Ag at the Cu Σ3 (112)[1-10] symmetric tilt GB (fcc), solute on the Cu site 3.2 Å away from the interface plane, boundary area of 0.63 nm² per solute atom
functional: r2SCAN meta-GGA
remark: this method missed its lab check
solute segregation energy, referenced to a substitutional site in bulk Cu (negative values favour segregation): -0.24 eV

nickel at the coincidence-lattice interface of copper (111) with the titanium-terminated (111) face of TiN, 0.66 nm² of interface per solute atom, surface cell ratio 4:3, relative rotation 30°, residual TiN strain -2.4% / -2.4%
functional: GGA-PBEsol
remark: not checked against measurements; an idealized interface, with no sites tried inside the TiN
impurity segregation energy from substitutional solution in bulk copper, energetically most favourable site (negative if bound): -0.22 eV

Mn at the coincidence interface of Cu(111) with Si-terminated 3C-SiC(111), substituting for Cu 1.0 Å from the interface plane, one solute atom per 0.72 nm², matched at 13:9 surface cells, rotated by 13.9°, SiC strained by -1.4% and -1.4%
functional: r2SCAN meta-GGA
remark: not checked against measurements; an idealized interface, with no sites tried inside the SiC
solute segregation energy, referenced to a substitutional site in bulk Cu (negative values favour segregation): -0.31 eV

S at the Cu/TaN coincidence phase boundary, (111) plane of Cu against the N-terminated (0001) plane of WC-type TaN, most stable interstitial configuration, interfacial area of 0.66 nm² per solute, 4:3 surface-cell matching, rotated 30°, strains of -0.6% and -0.6% applied to TaN
functional: r2SCAN meta-GGA
remark: not checked against measurements; an idealized interface, with no sites tried inside the TaN
solute segregation energy, referenced to a substitutional site in bulk Cu (negative values favour segregation): 1.86 eV